Simulation summary

Task: estimate the MACE-MPA-0 (machine-learned potential) result for trigonal magnesium zinc oxide (MgZn5O6) (P3m1).
Answer: average volume per atom 12 A^3/atom

Q: What does vdW-DF-cx give for monoclinic tantalum tin telluride (TaSnTe4) (P2/m)?
A: The DOS within ~0.2 eV of E_F is 0.428 states/eV per atom.

Q: What does DFT (PBEsol) give for the (11-20) surface of ZrWC2 (P-6m2) (4.6 Å film)?
A: The DOS within ~0.2 eV of E_F is 0.805 states/eV per atom.

Task: estimate the DFT (r2SCAN) result for the (010) surface of Mn2Fe2Co (Cm) (3.6 Å film) (remark: doubtful).
Answer: workfunction 3.9 eV